Simulation summary

According to r2SCAN, Mo2CuGa5 (Cmmm) has a mean atoms-in-molecules (AIM) charge on Mo of 0.18 e, a mean atoms-in-molecules (AIM) charge on Cu of -0.26 e and a mean atoms-in-molecules (AIM) charge on Ga of -0.02 e.
According to r²SCAN+rVV10, Pb3O2I2 (Pnma) has a mean atoms-in-molecules (AIM) charge on Pb of 1.22 e, a mean atoms-in-molecules (AIM) charge on O of -1.24 e and a mean atoms-in-molecules (AIM) charge on I of -0.60 e.
At the r2SCAN level, Ba2MgIn3 (Cm) shows a mean atoms-in-molecules (AIM) charge on Ba of 1.15 e, a mean atoms-in-molecules (AIM) charge on Mg of 1.09 e and a mean atoms-in-molecules (AIM) charge on In of -1.13 e.
According to r2SCAN, MgPd5Cu4 (P4/mmm) has a mean atoms-in-molecules (AIM) charge on Mg of 1.59 e, a mean atoms-in-molecules (AIM) charge on Pd of -0.51 e and a mean atoms-in-molecules (AIM) charge on Cu of 0.23 e.
According to r2SCAN, La3Rh2Ge7 (Cmmm) has a mean atoms-in-molecules (AIM) charge on La of 1.50 e, a mean atoms-in-molecules (AIM) charge on Rh of -0.92 e and a mean atoms-in-molecules (AIM) charge on Ge of -0.38 e.
According to r2SCAN, Ni7SiAs2P2 (I4/mmm) has a mean atoms-in-molecules (AIM) charge on Ni of 0.01 e, a mean atoms-in-molecules (AIM) charge on Si of 0.43 e, a mean atoms-in-molecules (AIM) charge on As of -0.07 e and a mean atoms-in-molecules (AIM) charge on P of -0.19 e.
At the r2SCAN level, MnZn2Al (P4/mmm) shows a mean atoms-in-molecules (AIM) charge on Mn of 0.05 e, a mean atoms-in-molecules (AIM) charge on Zn of -0.43 e and a mean atoms-in-molecules (AIM) charge on Al of 0.80 e.
According to r2SCAN, La2Ag3Zn4Al (P-4m2) has a mean atoms-in-molecules (AIM) charge on La of 1.55 e, a mean atoms-in-molecules (AIM) charge on Ag of -0.78 e, a mean atoms-in-molecules (AIM) charge on Zn of -0.32 e and a mean atoms-in-molecules (AIM) charge on Al of 0.54 e.
According to r²SCAN+rVV10, CaCeAs2 (R-3m) has a mean atoms-in-molecules (AIM) charge on Ca of 1.44 e, a mean atoms-in-molecules (AIM) charge on Ce of 1.66 e and a mean atoms-in-molecules (AIM) charge on As of -1.55 e.
At the r2SCAN level, Na2GaAs2 (C2/m) shows a mean atoms-in-molecules (AIM) charge on Na of 0.83 e, a mean atoms-in-molecules (AIM) charge on Ga of 0.54 e and a mean atoms-in-molecules (AIM) charge on As of -1.10 e.
According to r2SCAN, CsGe (I41/acd) has a mean atoms-in-molecules (AIM) charge on Cs of 0.69 e and a mean atoms-in-molecules (AIM) charge on Ge of -0.69 e.
According to r²SCAN+rVV10, Cs2BiGaBr6 (I4/m) has a mean atoms-in-molecules (AIM) charge on Cs of 0.88 e, a mean atoms-in-molecules (AIM) charge on Bi of 1.43 e, a mean atoms-in-molecules (AIM) charge on Ga of 0.74 e and a mean atoms-in-molecules (AIM) charge on Br of -0.65 e.
According to r2SCAN, NbSi (P213) has a mean atoms-in-molecules (AIM) charge on Nb of 0.85 e and a mean atoms-in-molecules (AIM) charge on Si of -0.85 e.
At the r2SCAN level, V4Cr2C3S3 (C2/c) shows a mean atoms-in-molecules (AIM) charge on V of 1.46 e, a mean atoms-in-molecules (AIM) charge on Cr of 1.29 e, a mean atoms-in-molecules (AIM) charge on C of -1.69 e and a mean atoms-in-molecules (AIM) charge on S of -1.12 e.
At the r2SCAN level, CaNi6B4 (P-3m1) shows a mean atoms-in-molecules (AIM) charge on Ca of 1.46 e, a mean atoms-in-molecules (AIM) charge on Ni of -0.05 e and a mean atoms-in-molecules (AIM) charge on B of -0.30 e.
At the r2SCAN level, MgAg8Sn2 (C2/m) shows a mean atoms-in-molecules (AIM) charge on Mg of 1.57 e, a mean atoms-in-molecules (AIM) charge on Ag of -0.24 e and a mean atoms-in-molecules (AIM) charge on Sn of 0.19 e.
At the r²SCAN+rVV10 level, C9H6CrO3 (benzene chromium tricarbonyl) (P21/m) shows a mean atoms-in-molecules (AIM) charge on Cr of 1.18 e, a mean atoms-in-molecules (AIM) charge on H of 0.11 e, a mean atoms-in-molecules (AIM) charge on C of 0.21 e and a mean atoms-in-molecules (AIM) charge on O of -1.23 e.
According to r²SCAN+rVV10, TlLuS2 (P63/mmc) has a mean atoms-in-molecules (AIM) charge on Tl of 0.62 e, a mean atoms-in-molecules (AIM) charge on Lu of 1.98 e and a mean atoms-in-molecules (AIM) charge on S of -1.30 e.
At the r²SCAN+rVV10 level, C10H6N2S2 (C2/c) shows a mean atoms-in-molecules (AIM) charge on C of 0.19 e, a mean atoms-in-molecules (AIM) charge on H of 0.09 e, a mean atoms-in-molecules (AIM) charge on N of -1.29 e and a mean atoms-in-molecules (AIM) charge on S of 0.07 e.
At the r2SCAN level, Er3Pd7P4 (C2/m) shows a mean atoms-in-molecules (AIM) charge on Er of 1.73 e, a mean atoms-in-molecules (AIM) charge on Pd of -0.35 e and a mean atoms-in-molecules (AIM) charge on P of -0.69 e.
According to r2SCAN, Ti2VZn2 (C2/m) has a mean atoms-in-molecules (AIM) charge on Ti of 0.77 e, a mean atoms-in-molecules (AIM) charge on V of -0.12 e and a mean atoms-in-molecules (AIM) charge on Zn of -0.72 e.
According to r2SCAN, YRh5SnP2 (P4/mmm) has a mean atoms-in-molecules (AIM) charge on Y of 1.85 e, a mean atoms-in-molecules (AIM) charge on Rh of -0.40 e, a mean atoms-in-molecules (AIM) charge on Sn of 0.83 e and a mean atoms-in-molecules (AIM) charge on P of -0.33 e.
According to r2SCAN, La2IrCu (Amm2) has a mean atoms-in-molecules (AIM) charge on La of 1.31 e, a mean atoms-in-molecules (AIM) charge on Ir of -1.74 e and a mean atoms-in-molecules (AIM) charge on Cu of -0.88 e.
At the r²SCAN+rVV10 level, K2TcBr2Cl4 (C2/m) shows a mean atoms-in-molecules (AIM) charge on K of 0.88 e, a mean atoms-in-molecules (AIM) charge on Tc of 1.62 e, a mean atoms-in-molecules (AIM) charge on Br of -0.51 e and a mean atoms-in-molecules (AIM) charge on Cl of -0.59 e.
At the r2SCAN level, Hf3Pd2CuZn3 (P-62m) shows a mean atoms-in-molecules (AIM) charge on Hf of 1.67 e, a mean atoms-in-molecules (AIM) charge on Pd of -1.70 e, a mean atoms-in-molecules (AIM) charge on Cu of -0.75 e and a mean atoms-in-molecules (AIM) charge on Zn of -0.29 e.
At the r2SCAN level, Na2OsO5(O2) (P21) shows a mean atoms-in-molecules (AIM) charge on Na of 0.90 e, a mean atoms-in-molecules (AIM) charge on Os of 2.90 e and a mean atoms-in-molecules (AIM) charge on O of -0.67 e.
According to r2SCAN, LaCo2Ga2B (P4/mmm) has a mean atoms-in-molecules (AIM) charge on La of 1.43 e, a mean atoms-in-molecules (AIM) charge on Co of -0.22 e, a mean atoms-in-molecules (AIM) charge on Ga of -0.22 e and a mean atoms-in-molecules (AIM) charge on B of -0.54 e.
According to r2SCAN, Ca4Ni3Zn (Pmm2) has a mean atoms-in-molecules (AIM) charge on Ca of 1.29 e, a mean atoms-in-molecules (AIM) charge on Ni of -1.35 e and a mean atoms-in-molecules (AIM) charge on Zn of -1.08 e.
According to r2SCAN, Mn2Fe2Ni2GaAl (P-4m2) has a mean atoms-in-molecules (AIM) charge on Mn of 0.46 e, a mean atoms-in-molecules (AIM) charge on Fe of -0.46 e, a mean atoms-in-molecules (AIM) charge on Ni of -0.86 e, a mean atoms-in-molecules (AIM) charge on Ga of 0.05 e and a mean atoms-in-molecules (AIM) charge on Al of 1.68 e.
At the r2SCAN level, Yb5Co4Si14 (P21/c) shows a mean atoms-in-molecules (AIM) charge on Yb of 1.42 e, a mean atoms-in-molecules (AIM) charge on Co of -0.66 e and a mean atoms-in-molecules (AIM) charge on Si of -0.32 e.
At the r2SCAN level, ZrMn2Ni9 (P4/mmm) shows a mean atoms-in-molecules (AIM) charge on Zr of 1.56 e, a mean atoms-in-molecules (AIM) charge on Mn of 0.69 e and a mean atoms-in-molecules (AIM) charge on Ni of -0.33 e.
According to r2SCAN, Fe2Ni6Ga (C2/m) has a mean atoms-in-molecules (AIM) charge on Fe of 0.45 e, a mean atoms-in-molecules (AIM) charge on Ni of -0.19 e and a mean atoms-in-molecules (AIM) charge on Ga of 0.26 e.